Sc3Ag2Zn4 (space group C2/m, monoclinic) / r²SCAN / C11: 141 GPa / C12: 61.0 GPa / C13: 63.0 GPa / C22: 178 GPa / C23: 58.9 GPa / C33: 123 GPa
MnIn2Se2S2 (space group C2, monoclinic) / r2SCAN+rVV10 / C11: 72.8 GPa / C12: 30.8 GPa / C13: 12.1 GPa / C22: 49.4 GPa / C23: 27.4 GPa / C33: 54.9 GPa
V2(PO4)3 (space group P-1, triclinic) / r2SCAN+U / C24: 7.7 GPa / C25: 8.5 GPa / C26: -4.9 GPa / C34: -1.3 GPa / C35: 6.8 GPa / C36: -3.5 GPa
Nb2WSe2S4 (space group Cm, monoclinic) / r2SCAN+rVV10 / C11: 190 GPa / C12: 54.4 GPa / C13: 11.2 GPa / C22: 194 GPa / C23: 10.3 GPa / C33: 50.2 GPa
CdZnTeSe (space group R3m, rhombohedral) / r2SCAN+rVV10 / C11: 84.0 GPa / C12: 39.4 GPa / C13: 34.7 GPa / C33: 91.4 GPa / C44: 15.8 GPa / C14: -7.0 GPa
C3H4LiN7O (space group P-1, triclinic) / r2SCAN+rVV10 / C44: 17.4 GPa / C55: 4.2 GPa / C66: 10.1 GPa / C14: -1.0 GPa / C15: 0.7 GPa / C16: -1.2 GPa
GdCuAl (space group P-62m, hexagonal) / r²SCAN / C11: 136 GPa / C12: 45.1 GPa / C13: 69.5 GPa / C33: 127 GPa / C44: 69.4 GPa
YGe (space group Cmcm) / r²SCAN / C44: 70.0 GPa / C55: 76.3 GPa / C66: 60.6 GPa